Simulation summary

Q: What does r2SCAN give for MgLi2SnS4 (space group I-42m) (remark: doubtful)?
A: The hole effective mass m_h* harmonically averaged over directions is 0.801 m_e.

Task: estimate the MS2 result for orthorhombic Al3AsInP3 (space group Pmm2).
Answer: enthalpy of formation -0.6 eV/atom

Task: estimate the HSE06+BSE result for orthorhombic BrCN (space group Pmmn).
Answer: binding energy of the first direct exciton 2.497 eV, lowest bright exciton energy 4.045 eV and refractive index at λ = 589 nm from the Bethe–Salpeter equation 1.786

Task: estimate the HSEsol result for rhombohedral GaIn7P5Sb3 (space group R3m) ((0001) biaxial strain, ε_∥ = +1.5%, ε_⊥ = 0).
Answer: calculated band gap 0.0 eV

Task: estimate the PET-OMat-S (machine-learned potential) result for orthorhombic Ca4Cu3Ni (space group Pmm2).
Answer: cell volume per atom 23 Å^3/atom

Q: What does SG4 give for monoclinic Hg3Se4Te2Zn3 (space group Cm) (ε_biax = +0.8% in the (100) plane)?
A: The calculated band gap is 0.0 eV.

Task: estimate the PET-MAD-S 1.6 (machine-learned potential) result for rhombohedral As7B3Ga3In (space group R3m).
Answer: enthalpy of formation -0.1 eV/atom

Q: What does PBEsol give for CoAgBi6 (space group R-3) (remark: without LO-TO splitting)?
A: The top zone-centre optical mode is 196 1/cm.

Task: estimate the HSE12s result for tetragonal LaO4Ta (space group I41/a).
Answer: calculated band gap 6.5 eV

Task: estimate the MACE-MPA-0+D3(BJ) (machine-learned potential) result for monoclinic Cd2K2PbTe4 (space group C2/m).
Answer: enthalpy of formation -0.6 eV/atom

Q: What does rVV10 give for triclinic C2Cl16Si6 (space group P-1)?
A: The calculated band gap is 4.2 eV.

Task: estimate the HSE06 result for AgHf2N3 (space group P-3m1).
Answer: cell volume per atom 13 Å^3/atom

Task: estimate the PBEsol result for Co6PdNi5 (space group Immm).
Answer: calculated band gap 0.0 eV

Q: What does HISS give for orthorhombic C3H5P3O8 (space group Cmc21)?
A: The calculated minimum direct band gap is 7.524 eV.

Q: What does SCAN+rVV10 give for Ir2Rh3Ag (space group P3m1) (+1.5% uniaxial strain along [0001])?
A: The DOS within ~0.2 eV of E_F is 1.096 states/eV per atom, the strain energy per atom is 2.823 meV per atom and the uniaxial stress σ (positive in tension) is 4.443 GPa.

Task: estimate the r2SCAN result for monoclinic HfO8Ta2Ti (space group P2/m).
Answer: lattice constant a 4.791 Å, b lattice parameter 3.098 Å, lattice parameter c 9.529 Å, ρ_calc 8.411 g/cm³, mean distance to the closest neighbouring atom 2.006 Å and β angle of the conventional unit cell 90.78 deg

Q: What does LDA+SOC give for monoclinic Cl6CsV (space group C2/m) (remark: doubtful: it relaxed to a cell whose proportions differ from the given one's by over 8%)?
A: The cell volume per atom is 26 Å^3/atom.

Q: What does HSE12s give for cubic AuRh7 (space group Fm-3m)?
A: The isotropic Poisson ratio (VRH) is 0.308, the longitudinal sound velocity v_l (polycrystalline) is 5.572 km/s, the speed of sound (shear waves, polycrystal) is 2.937 km/s and the Θ_D (elastic) is 406.8 K.

Q: What does EAM (force field) give for C15 Mo2Zr?
A: The bulk modulus is 227 GPa.
As measured, it has a bulk modulus of 200.4 GPa.

Task: estimate the r²SCAN+D3(BJ) result for monoclinic S (space group C2/m) (at 4 GPa).
Answer: lattice constant a 10.06 Å, b lattice parameter 6.997 Å, lattice parameter c 4.993 Å, ρ_calc 2.647 g/cm³, mean distance to the closest neighbouring atom 1.866 Å and minimum distance from S to its nearest neighbors 1.864 Å
As measured, S (Fddd) at ambient pressure has a density of 2.06 g/cm³ (specific gravity).

Q: What does LDA give for tetragonal Al4Fe5Mn (space group P4/mmm)?
A: The DOS within ~0.2 eV of E_F is 1.146 states/eV per atom, the spin polarization around the Fermi energy is -14.46 % and the maximum site-projected spin moment is 1.611 Bohr magnetons.

Task: estimate the HSE06 result for tetragonal CaS3Sn2 (space group I4/mmm).
Answer: enthalpy of formation -1.0 eV/atom

Task: estimate the r2SCAN result for Pd5Ag2Cu2Sn3 (space group Imm2) (+1.2% uniaxial strain along [001]).
Answer: cell volume per atom 16 Å^3/atom

Q: What does HISS give for tetragonal AgAl2LiSe4 (space group I-4)?
A: The C13 is 42.69 GPa, the C33 is 64.65 GPa, the C44 is 29.48 GPa, the isotropic Poisson ratio (VRH) is 0.317, the longitudinal sound velocity v_l (polycrystalline) is 4.277 km/s and the speed of sound (shear waves, polycrystal) is 2.216 km/s.

Q: What does HSEsol give for AlB2-type ZrB2 (space group P6/mmm) (-2% uniaxial strain along [1-100])?
A: The DOS within ~0.2 eV of E_F is 0.078 states/eV per atom, the strain energy per atom is 7.788 meV per atom and the uniaxial stress σ (positive in tension) is -12.61 GPa.

Q: What does PBEsol give for tetragonal MoNb4 (space group I4/m)?
A: The cell volume per atom is 17 Å^3/atom.

Q: What does BEEF-vdW give for orthorhombic Ni3Rh2 (space group Immm) (remark: doubtful: it includes the strain energy of another functional's geometry)?
A: The enthalpy of formation is 0.1 eV/atom.

Q: What does PET-OMat-S (machine-learned potential) give for orthorhombic CuHfTi (space group Cmmm)?
A: The bulk modulus is 113 GPa.

Q: What does AM05 give for trigonal BiCa2I (space group P3m1)?
A: The calculated minimum direct band gap is 1.588 eV.

Q: What does PET-OMAD-S+D3(BJ) (machine-learned potential) give for monoclinic Cu2Se2SiTe2Zn (space group C2)?
A: The lowest zone-centre optic mode frequency (negative when imaginary) is 49.67 1/cm.

Task: estimate the MACE-MPA-0 (machine-learned potential) result for monoclinic BrCl3GaNa (space group Cc) (remark: doubtful: it relaxed to a cell whose proportions differ from the given one's by over 8%).
Answer: cell volume per atom 34 Å^3/atom

Task: estimate the PBEsol result for monoclinic AgAs2Na5S8 (space group Pm) (remark: doubtful).
Answer: hole effective mass m_h* harmonically averaged over directions 1.308 m_e